Computed values

transition-state theory on HSE06-D3(BJ)//r2SCAN+rVV10 run on amorphous Si3N4 with surface densities of 4.3 NH2 and 4.3 NH per nm², reaction [C5H7O2]* + Mo(C6H6)2 → [C5H7O2]Mo(C6H6)* + C6H6 at a full inhibitor layer of acetylacetone (enol) (bound by Hacac + NH2* → C5H7O2* + NH3; 3.4 per nm²), less one molecule per cell,, supercell area 1.16 nm², p_gas = 10 Pa (remark: not checked against measurements; a structure isn't fully relaxed; from a constrained structure, not a true saddle; its edge-sharing tetrahedra may be unusually reactive; one patch of a glass that a learned potential made; the slab has a lower form; with estimated vibrations) finished: log10 of the net turnover frequency in s⁻¹ at 150 °C, neglecting competing reactions = -12.2, log10 of the net turnover frequency in s⁻¹ at 250 °C, neglecting competing reactions = -9.9, log10 of the net turnover frequency in s⁻¹ at 350 °C, neglecting competing reactions = -8.4
transition-state theory on optB88-vdW//r2SCAN+rVV10 run on amorphous Al2O3 with 7.2 OH/nm², reaction O-H* + MoCp2H2 → O-MoH2(C5H5)* + CpH (MoCp2H2 = bis(cyclopentadienyl)dihydridomolybdenum) at a full inhibitor layer of aniline (bound by aniline + OH* → C6H6N* + H2O; 4.5 per nm²), less one molecule per cell,, supercell area 1.11 nm², p_gas = 10 Pa (remark: not checked against measurements; from a constrained structure, not a true saddle; one patch of a glass that a learned potential made; the final products' energy is unknown; the slab has a lower form; with estimated vibrations) finished: log10 of the net turnover frequency in s⁻¹ at 150 °C, neglecting competing reactions = -62.8, log10 of the net turnover frequency in s⁻¹ at 250 °C, neglecting competing reactions = -51.0, log10 of the net turnover frequency in s⁻¹ at 350 °C, neglecting competing reactions = -42.9